With DFT (LDA), we obtain for ordered CrCl1.5Br1.5 (R3) (remark: doubtful) an electron effective mass of 2.23 m₀.